Calculated properties

aqueous Si-O scission with HF2⁻ as the etching species (Si(OSiH3)2(OH)-OH cluster for SiO2), associative attack at 1 molar etchant, with 3 more water molecules included explicitly / ωB97M-V/SMD//B3LYP-D4 (remark: this method missed its lab check; in ωB97M-V/SMD it lies below a neighboring minimum, so is no barrier from that side) / ΔG‡ for Si-O bond cleavage via TS3 measured from the separated reactants at 25 °C 26.6 kJ/mol